DFT results

Ga2In2SSe3, isolated sheet, strained -1.5% along both in-plane axes
functional: PBE
mean electron mass: 0.23 electron masses

monoclinic Al3InO6 in Cm
functional: mBJ
mean electron mass: 0.42 electron masses

trigonal MgSeSnTe in P3m1
functional: RPBE
remark: doubtful
mean electron mass: 0.20 electron masses

Cd3Mg4O7 in Imm2, +1% uniaxial strain along [010]
functional: LDA
mean electron mass: 0.23 electron masses